DFT results

MgP2SnS6, 2D form | HSE06@PBE | electron affinity (EA): 3.50 eV